At the r2SCAN+rVV10 level, the band of the bend of CH bonded to two C and Hf (the 6th highest in wavenumber of 6 such; 3 modes per cell) at the reacting site before the step O-H* + (O)2Hf(C5H5)(NMe2)* → (O)3Hf(C5H5)* + HNMe2 (earlier: HfCp(NMe2)3 binds at O-H and loses NMe2 as HNMe2, then the grafted group loses NMe2 as HNMe2 to another O-H) on amorphous SiO2 with a surface OH density of 4.1 nm⁻² (computational cell 1.5 nm² in area) (remark: such values missed their lab check in r2SCAN+rVV10; one small patch, and a learned potential made the glass) shows a harmonic wavenumber of the lowest mode in the band of 812 cm^-1 and an ω_harm (highest mode of the band) of 825 cm^-1.
According to r2SCAN+rVV10, the band of the antisymmetric deformation of CH3 bonded to Si (2 modes per cell) at the reacting site after the step SiMe3(NMe2) → SiMe3* + NMe2* on bare Mo(110) (1.1 nm² cell) (remark: such values missed their lab check in r2SCAN+rVV10; the product may have lower forms) has a harmonic wavenumber of the lowest mode in the band of 1426 cm^-1 and an ω_harm (highest mode of the band) of 1438 cm^-1.
According to r2SCAN+rVV10, the band of the Si-H stretch of SiH bonded to Ge and two Si (2 modes per cell) at the reacting site after the step Si2H6(g) → Si2H5* + H* (at two bonded surface atoms (bare Si and bare Ge)) on H/Si(110) (H-capped everywhere but the reacting site) (computational cell 1.3 nm² in area) (remark: the product may have lower forms) has a harmonic wavenumber of the lowest mode in the band of 2144 cm^-1 and an ω_harm (highest mode of the band) of 2150 cm^-1.
According to r2SCAN+rVV10, the band of the antisymmetric C-H stretch of CH3 bonded to Ir (2 modes per cell) at the reacting site after the step GaMe3 → GaMe2* + Me* on clean Ir(111) (computational cell 1.0 nm² in area) (remark: such values missed their lab check in r2SCAN+rVV10; the product may have lower forms) has a harmonic wavenumber of the lowest mode in the band of 3085 cm^-1 and an ω_harm (highest mode of the band) of 3096 cm^-1.
According to r2SCAN+rVV10, the band of the antisymmetric deformation of CH3 bonded to Si (6 modes per cell) at the reacting site before the step O-SiMe3* + ZnEt2 → O-ZnEt* + SiMe3Et (earlier: SiMe3(NMe2) binds at O-H and loses NMe2 as HNMe2) on OH-terminated α-Al2O3(0001) with 15.3 bridging OH nm⁻² (computational cell 1.4 nm² in area) (remark: such values missed their lab check in r2SCAN+rVV10) has a harmonic wavenumber of the lowest mode in the band of 1448 cm^-1 and an ω_harm (highest mode of the band) of 1490 cm^-1.
At the r2SCAN+rVV10 level, the band of the N-H stretch of NH bonded to two Si (2 modes per cell) on amorphous Si3N4 with 4.3 F and 4.3 NH per nm² (computational cell 1.2 nm² in area) (remark: such values missed their lab check in r2SCAN+rVV10; one small patch, and a learned potential made the glass) shows a harmonic wavenumber of the lowest mode in the band of 3563 cm^-1 and an ω_harm (highest mode of the band) of 3588 cm^-1.
According to r2SCAN+rVV10, the band of the C-H stretch of CH3 bonded to N (the higher in wavenumber of 2 such; 2 modes per cell) at the reacting site after the step SiMe3(NMe2) → SiMe3* + NMe2* on clean W(110) (computational cell 1.1 nm² in area) (remark: such values missed their lab check in r2SCAN+rVV10; the product may have lower forms) has a harmonic wavenumber of the lowest mode in the band of 2972 cm^-1 and an ω_harm (highest mode of the band) of 2977 cm^-1.